1. cubic indium oxide, N–Ge complex (N(O)–Ge(In)), charge +3, spin 1/2, on the In site with 6 O at a mean 2.19 Å, about C1 symmetry, nucleus: In with 6 O at 2.11 to 2.30 Å, 3.21 Å from the atom with the most spin: DD-PBE0 on HSE06 geometries (remark: the isotropic part lacks core polarization) isotropic ¹¹⁵In hyperfine coupling a 65.5 MHz, axial ¹¹⁵In hyperfine coupling b (A∥ = a + 2b) 7.18 MHz